Calculated properties

We ran DFT (PBE) on alpha-lithium aluminate (+2.4% uniaxial strain along [1-100]) and found that its lowest optical phonon at the zone centre (negative if imaginary) is 198.9 cm⁻¹.

When WMoSTe2Se in #31 is calculated with MACE-MPA-0+D3(BJ) (machine-learned potential), the volume is 21.8 Å³/atom.

When HfZrTi2O8 (hafnium zirconium titanium oxide) in #35 is calculated with DFT (PBEsol), the calculated band gap is 2.35 eV.

When SiPb in P63mc is calculated with DFT (PBEsol) (remark: doubtful: it includes the strain energy of another functional's geometry), the energy relative to the I-4m2 structure is -39.15 meV/atom.